Calculated properties

Q: What does HSE06 give for oxygen vacancy (V_O) close to the interface between amorphous Al₂O₃ and amorphous InGaZnO₄ (layer: amorphous InGaZnO₄, distance from interface 1: 1.5 Å, bonded atoms: 1 Ga + 2 In, Fermi level: VBM of a-InGaZnO₄, reference: O₂ molecules) (remark: one site in one model; the carrier is trapped on other atoms nearby; not checked against measurements)?
A: The defect formation energy E_f for q = +1 is 0.92 eV and the defect formation energy E_f for q = 0 is 3.46 eV.